Simulation summary

Cd5HgSe4Te2 in #156 | PBEsol | incompressibility: 47 GPa